{"compound": "InTiF₅", "space_group": "Immm, No. 71", "method": "r²SCAN+U", "remark": "elastically unstable", "elastic constant (C11) [GPa]": 135, "elastic constant (C12) [GPa]": 22.6, "elastic constant (C13) [GPa]": 3.4, "elastic constant (C22) [GPa]": 38.6, "elastic constant (C23) [GPa]": 12.4, "elastic constant (C33) [GPa]": 64.3}
{"compound": "MgCr2O4", "space_group": "Cmcm", "method": "r²SCAN+U", "elastic constant (C44) [GPa]": 134, "elastic constant (C55) [GPa]": 43.6, "elastic constant (C66) [GPa]": 119}